First-principles data

formula, space group, system, theory, remark, result, experiment
ordered W0.25Mo0.75Te2, P-6m2, -, PBE+SOC, -, calculated VBM–CBM gap 0.5 eV, -
W3MoSe8, P-6m2, -, r2SCAN+rVV10, -, elastic stiffness c13 10.87 GPa; elastic stiffness c33 47.51 GPa; elastic stiffness c44 15.90 GPa; Poisson's ratio from the Hill-averaged bulk and shear moduli 0.208, -
ordered GaSb0.25P0.75, P-43m, -, GW (G₀W₀@PBE), -, calculated Eg^dir 0.968 eV, -
FeNi2, I4/mmm, fixed PtNi2 cell, PET-OMat-S (machine-learned potential), without LO-TO splitting, highest phonon wavenumber at q = 0 (without LO–TO splitting) 228 cm⁻¹, -
Na2BaNBr, P4/mmm, +1% biaxial strain in the (110) plane, PBEsol, -, a-axis lattice constant 4.799 Å; c-axis lattice parameter 5.442 Å; mass density 3.673 g/cm3; mean distance to the closest neighbouring atom 2.658 Å; shortest Ba nearest-neighbour distance 2.721 Å; first-shell Ba bond distance (max.) 2.721 Å, -
tetragonal yttrium oxychloride, P4/nmm, "+1.12% shear, axes [001] and [100]", LDA, -, calculated Eg^dir 4.706 eV, -
BaIn2Te4, -, nanosheet, LDA, -, calculated VBM–CBM gap 0.5 eV, -
diiodine pentoxide (I2O5), P21/c, +3% biaxial strain parallel to (010), HSE06@PBE, -, calculated Eg^dir 4.135 eV, -
W2S3Se, Pmm2, -, r2SCAN+D3(BJ), -, volume 19 A^3/atom, -
TiCu, R-3m, -, PBEsol, -, average DOS within approximately ±0.2 eV of the Fermi level 1.119 states/eV per atom, -
TaSi4C5, P3m1, -1.5% biaxial strain in the (0001) plane, r²SCAN, -, volume 11 A^3/atom, -
SrTiO3, P4mm, -, PBE0, -, calculated VBM–CBM gap 4.0 eV, "SrTiO3 (cubic perovskite, Pm-3m): band gap 3.2 eV"
YSi2, P6/mmm, -, MACE-MPA-0 (machine-learned potential), without LO-TO splitting, highest phonon wavenumber at q = 0 (without LO–TO splitting) 363 cm⁻¹, -
ordered HfS1.75Se0.25, R3m, -, RPBE, doubtful: it includes the strain energy of another functional's geometry, formation energy from the elements -1.4 eV per atom, -
Cu2Ag5In3, Pm, +3% biaxial strain parallel to (001), MACE-MPA-0 (machine-learned potential), -, E(ε) − E(0) 7.068 meV per atom; mean in-plane normal stress in the tension-positive convention 1.884 GPa, -
CoVAsO6, Cc, -, SevenNet-l3i5 (machine-learned potential), -, bulk modulus K 51 GPa, -